Simulation summary

Calculations on Ba3CdF8 (Pm) (+2.4% uniaxial strain along [100]) with PBE yield an average volume per atom of 18 A^3/atom.
Calculations on GeTi3O8 (R3m) (+3.6% biaxial strain in the (0001) plane) with rigid-ion Morse (force field) yield an average volume per atom of 24 A^3/atom.